Simulation summary

## InGaZnO$_4$ quenched into the amorphous state at 3 K ps⁻¹, O atom (bonded to 1 In, 1 Ga and 1 Zn; to 2 In, 1 Ga and 1 Zn without the defect; 2.87 Å from the defect) at an O vacancy holding two H (charge +2; as one H on metal and a hydroxyl; the missing O was bonded to 1 In, 1 Ga and 1 Zn; nearest metals In at 2.0 Å, Ga at 2.0 Å, Zn at 2.5 Å, Zn at 2.9 Å and Ga at 2.9 Å)
HSE06 on r2SCAN geometries results
remark: such values missed their lab check; a learned potential made the glass; the sign means little, as η is near 1
NQCC C_Q for ¹⁷O: 3.09 MHz